formula & space group & system & theory & remark & result & measured \\
\hline
IrTl$_{4}$O$_{4}$ & C2/m & - & DFT (r2SCAN) & - & degree of spin polarisation around E$_{F}$ -77.38 %; largest local magnetic moment (spin contribution) 1.331 μB & - \\
Pt$_{5}$Er & P6/mmm & - & DFT (r2SCAN) & - & degree of spin polarisation around E$_{F}$ -50.73 %; largest local magnetic moment (spin contribution) 2.800 μB & - \\
Au2CrO2 & P-3m1 & - & MS-PBEl & - & degree of spin polarisation around E$_{F}$ 85.28 %; largest local magnetic moment (spin contribution) 2.679 μB & - \\
FeVSb & P6$_{3}$/mmc & uniaxial strain ∥ [1$\bar{1}$00]: +3%, transverse dimensions constant & optB86b-vdW & doubtful & degree of spin polarisation around E$_{F}$ 10.48 %; largest local magnetic moment (spin contribution) 0.309 μB & - \\
MnAl (manganese aluminum) & P4/mmm & P = 15 GPa & BEEF-vdW & - & degree of spin polarisation around E$_{F}$ -84.32 %; largest local magnetic moment (spin contribution) 1.803 μB & MnAl (τ, P4/mmm) at ambient pressure: ordered moment 1.94 μB (for Mn) \\
Mn$_{2}$Sr$_{2}$OSe$_{2}$F$_{2}$ & I4/mmm & P = 12 GPa & DFT-LDA & - & degree of spin polarisation around E$_{F}$ -10.51 %; largest local magnetic moment (spin contribution) 3.507 μB & - \\
MnWPt10 & C2/m & - & HSEsol & not the ground state & degree of spin polarisation around E$_{F}$ -9.60 %; largest local magnetic moment (spin contribution) 4.360 μB & - \\
Ni$_{2}$Lu$_{3}$O$_{6}$ & I4/mmm & in the La$_{3}$Ni$_{2}$O$_{6}$ lattice & vdW-DF-cx & doubtful & degree of spin polarisation around E$_{F}$ -6.47 %; largest local magnetic moment (spin contribution) 0.127 μB & - \\
V$_{2}$HfC & Cmmm & in the HfTi$_{2}$C lattice & DFT (r2SCAN) & - & degree of spin polarisation around E$_{F}$ 25.85 %; largest local magnetic moment (spin contribution) 0.359 μB & - \\
MoWNbO$_{9}$ & P3m1 & - & DFT (r2SCAN) & - & degree of spin polarisation around E$_{F}$ -46.33 %; largest local magnetic moment (spin contribution) 0.175 μB & - \\
TiVMo2O6 & R3 & - & SOGGA & - & degree of spin polarisation around E$_{F}$ -14.29 % & - \\
VO3 & R-3m & - & DFT (r2SCAN) & - & degree of spin polarisation around E$_{F}$ -94.03 % & - \\
MoY$_{2}$O$_{2}$ & I4/mmm & - & hybrid DFT (HSE06) & not the ground state; doubtful & degree of spin polarisation around E$_{F}$ -64.49 % & - \\
NiPtIrZr & Pmmm & - & rMS-RPBEl & - & degree of spin polarisation around E$_{F}$ -43.24 %; largest local magnetic moment (spin contribution) 0.456 μB & - \\
AlInEuGe$_{2}$ & P3m1 & - & WC & - & degree of spin polarisation around E$_{F}$ 80.03 %; largest local magnetic moment (spin contribution) 6.699 μB & - \\
Ag$_{2}$TiSc & Pmma & - & DFT (PBEsol) & - & degree of spin polarisation around E$_{F}$ 19.01 % & - \\